{"formula": "trigonal AlPSiS", "sg": "P3m1, #156", "case": "2D sheet, 2 layers", "xc": "HLE16", "m_e* [m0]": 0.40}
{"formula": "triclinic SnAu2F8", "sg": "P-1, #2", "xc": "OFR2", "remark": "doubtful", "m_e* [m0]": 3.46}